Simulation summary

LAK on r2SCAN geometries gives an O atom (bonded to 1 In, 1 Ga and 2 Zn; to 2 In and 2 Zn without the defect; 3.49 Å from the defect) at an O vacancy (charge 0; the missing O was bonded to 1 In, 1 Ga and 2 Zn; nearest metals Ga at 1.5 Å, Zn at 1.8 Å, In at 2.3 Å, Zn at 2.6 Å and Ga at 3.4 Å) in non-crystalline InGaZnO$_{4}$ formed by cooling at 270 kelvin per picosecond (remark: such values missed their lab check; a learned potential made the glass; the structure isn't a minimum in HSE06; includes a lasting rearrangement of the glass; the sign means little, as η is near 1) a quadrupole coupling C_Q of ¹⁷O of 1.73 MHz.